Calculated properties

ScAlO3 in R-3; DFT (PBE); calculated minimum direct energy gap: 4.492 eV
Al3As2Sb in P3m1, (11-20) surface, slab thickness = 10.3 Å; hybrid DFT (HSE06); calculated minimum direct energy gap: 1.488 eV
ordered Ga0.8Al0.2As in I-4, (1 0 0) surface, slab thickness = 13.5 Å; DFT (PBEsol); calculated minimum direct energy gap: 1.024 eV [measured: Ga0.8Al0.2As (alloy, F-43m): band gap 1.76 eV (film, low temperature, -400 mV bias, photocurrent onset)]
alpha-Sn in Fd-3m, (1 1 1) surface, H-passivated thin film, t = 11.3 Å; PBEsol+D3 (remark: doubtful: the gap is so narrow that the bands may be crossed or inverted); calculated minimum direct energy gap: 0.120 eV [measured: bulk Sn (α (gray tin), Fd-3m): band gap 0.0 eV (zero-gap)]